Task: estimate the PBEsol ΔSCF on r²SCAN+rVV10 geometries result for a surface Ru atom (bonded to H and 9 Ru; level with the adsorbate-free surface's top heavy atom; one of 2 alike) beside the adsorbed product of the step Ru(EtCp)2 → C14H17Ru* + H* (Ru(EtCp)2 dissociates at a C-H bond of an ethyl's CH3) on bare (0001)-oriented ruthenium surface (adsorbed at a surface density of 0.99 × 10¹⁴ per cm²) (remark: its lab check passed, but had no case like this; the product may have lower forms).
Answer: Ru 3d5/2 BE (vs. EF, one-point calibration to experiment) 279.67 eV and Ru 3d5/2 binding energy shift relative to the substrate peak -0.33 eV

Task: estimate the RPBE ΔSCF on r²SCAN+rVV10 geometries result for a surface Ru atom (bonded to 6 Al and 4 Ru, and to Cl of the adsorbate; level with the adsorbate-free surface's top heavy atom; one of 4 alike) beside intact adsorbed TiCl4 on clean (110) surface of RuAl (adsorbed at a surface density of 1.00 × 10¹⁴ per cm²) (remark: its lab check passed, but had no case like this; partly dissociated, with a bond stretched by over 18%; its calibration, in a metal, may not carry over; at best metastable, as a reacted form is lower).
Answer: Ru 3d5/2 BE (vs. EF, one-point calibration to experiment) 278.64 eV